DFT results

OH adsorbed on hydroxylated α-Al2O3(0001), with 15.3 bridging OH per nm², coverage 0.73 per nm², reacted: OH2 (with H from the surface, unbound) / ωB97M-V//r²SCAN+rVV10 (remark: not checked against measurements; other products may be lower) / E_ads for reactive adsorption from the gas phase (negative if exothermic) -0.83 eV
CF2 adsorption on Si(100)-2×1 with a single Cl on each atom of every dimer, coverage 0.85 per nm², reacted: its C on 2 Si, inserted into a surface bond, and in the surface 1 Si-Si bond opened / rev-vdW-DF2//r²SCAN+rVV10 (remark: not checked against measurements; other products may be lower) / E_ads for reactive adsorption from the gas phase (negative if exothermic) -2.06 eV